DFT results

[rev-vdW-DF2] RuCl3 on the Al/Ru-terminated (110) surface of RuAl (remark: some starts fell apart, so it may be short-lived): d(Ru_ads–Al_surf), shortest = 2.40 Å, shortest Ru-Ru bond length at the adsorbate/surface interface = 2.74 Å, d(Cl_ads–Ru_surf), shortest = 2.40 Å, longest intra-adsorbate Ru-Cl bond length = 2.53 Å